formula	space group	system	theory	E_surf [J/m²]
AgInTe₂ (112̄0)	R3m, #160	9.2 Å film	DFT (PBEsol)	0.2